Compound, Symmetry, Method, Remark, Highest Γ-point phonon frequency [cm⁻¹]
NbCu5, P6_322, PET-MAD-S 1.6 (machine-learned potential), without LO-TO splitting, 247
Hf2GeSiO8, I-4, PBEsol, without LO-TO splitting, 850
YGa2N3, P-3m1, r²SCAN+rVV10, without LO-TO splitting, 641
InSn2NbO6, P4/mmm, SevenNet-0 (machine-learned potential), without LO-TO splitting, 710